According to PBEsol on HSE06 geometries, a Si dangling bond (backed by three Si, a model of the Pb1 centre) (charge 0; spin moment 1 μB; 1.0 Å into the Si from the interface; nearest its centre are Si at 0.0 Å, Si at 2.3 Å and Si at 2.3 Å) in a stack of SiO2 on Si(001) under 1.5% biaxial compression (remark: atoms' shifts narrowly missed their lab check; one small model of the interface) has an initial-state Si 2p binding-energy shift caused by the defect (one atom 3.5 Å from the defect's centre) of 0.05 eV, an initial-state Si 2p binding-energy shift caused by the defect (one atom 3.6 Å from the defect's centre) of 0.03 eV, an initial-state Si 2p binding-energy shift caused by the defect (one atom 3.7 Å from the defect's centre) of -0.01 eV, an initial-state Si 2p binding-energy shift caused by the defect (one atom 3.8 Å from the defect's centre) of 0.02 eV, an initial-state Si 2p binding-energy shift caused by the defect (mean over 3 atoms 3.9 Å from the defect's centre) of -0.02 eV and an initial-state O 1s binding-energy shift caused by the defect (one atom 4.0 Å from the defect's centre) of -0.01 eV.
According to PBEsol on HSE06 geometries, interstitial H (charge -1; 2.3 Å into the amorphous SiO2 from the SiO2/HfO2 interface nearest the channel's lower face; nearest its centre are H at 0.0 Å, H at 0.7 Å and O at 2.6 Å) in a stack of HfO2 on SiO2/Si(110) (remark: atoms' shifts narrowly missed their lab check; one small model of the interface; a bond of the stack has broken) has an initial-state Si 2p binding-energy shift caused by the defect (one atom 3.9 Å from the defect's centre) of -0.46 eV.